Task: estimate the PBEsol result for Co1 Ni3 Si4 (space group Pm) (under biaxial strain of +1% in the (100) plane).
Answer: density of electronic states g(E) within roughly 0.2 eV on either side of the Fermi level 0.269 states/eV per atom, strain energy Es 1.712 meV/atom and average in-plane normal stress (+ tensile, − compressive) 2.306 GPa

Task: estimate the PBE result for O3-type NaCrO₂ (remark: not the ground state).
Answer: largest single-site spin moment (m_max) 2.426 Bohr magnetons

Task: estimate the PBEsol result for PbZnSeTe (space group Fmmm) (at 4 GPa).
Answer: longest center-to-vertex distance in the Pb coordination polyhedron 2.981 angstrom and volumetric strain -14.43 %

Task: estimate the CHGNet 0.3.0 (machine-learned potential) result for Al4 Mo1 Nb1 (space group P2) (under 10 GPa).
Answer: atomic volume 15 Å^3/atom

Task: estimate the MACE-MPA-0 (machine-learned potential) result for SrPbRu2O6 (space group Pmma) (Pmma order with 33% unlike pairs).
Answer: ΔEf -1.5 eV/atom

Q: What does HSE06@PBE give for Tl9Sb2AsS9 (space group P3m1) (+3% biaxial strain in the (11-20) plane)?
A: The theoretical energy band gap is 2.2 eV.

Q: What does PET-MAD-S 1.6 (machine-learned potential) give for Al3 In1 N4 (space group P3m1) (under biaxial strain of +2% in the (0001) plane)?
A: The strain energy Es is 10.73 meV/atom and the average in-plane normal stress (+ tensile, − compressive) is 7.148 GPa.

Task: estimate the WC result for Cr1 Ge2 La1 (space group Cmcm).
Answer: density of electronic states g(E) within roughly 0.2 eV on either side of the Fermi level 0.578 states/eV per atom, spin polarization P close to the Fermi level -11.96 % and largest single-site spin moment (m_max) 3.294 Bohr magnetons